r²SCAN gives Zr2Co (I4/mcm) a unit cell dimension a of 6.295 Å, a unit cell dimension c of 5.569 Å, a D_calc of 7.266 g/cm³, a mean nearest-neighbor separation of 2.707 Å and an average distance from Co to its 10 nearest neighbors of 2.723 Å. When it is measured, a = 6.366, c = 5.477 Å (tetragonal, X-ray diffraction).

r²SCAN predicts that the β-Nb₂C (101̄0) surface (15.6 Å film) has a γ_surf of 3.09 J m-2.

r2SCAN+SOC gives Sb substituting for Te (next to 2 Pb and 4 Sn) in PbSn₃Te₄ (Cmmm) (1 in 16) (remark: doubtful: it includes the strain energy of another functional's geometry) a substitution energy E_sub of 0.85 eV.

r²SCAN predicts that the Sc₂MoGa₅ (100) surface (I4mm) (6.1 Å film) has a mean nearest-neighbor separation of 2.602 Å, a separation of the film's two opposite outermost atomic planes of 5.392 Å and a minimum interatomic distance of 2.436 Å.